Calculations on the (11-20) facet of wurtzite ZnSe (slab thickness = 6.1 Å) with r2SCAN yield an electron affinity of 3.37 eV. Experiment gives ZnSe (cubic, F-43m) an electron affinity of 4.09 eV.

Calculations on InAl3As4 [Cc] with PBEsol yield a volume per atom of 24.1 A^3/atom.

Calculations on an isolated sheet of WMoS3Se [Pm] (1-layer slab) with LDA yield a reciprocal of the direction-averaged inverse hole effective mass of 0.528 m_0.

Calculations on the (11-20) facet of 3R-AgAlO2 (slab thickness = 7.2 Å) with LDA yield an electron affinity of 4.08 eV.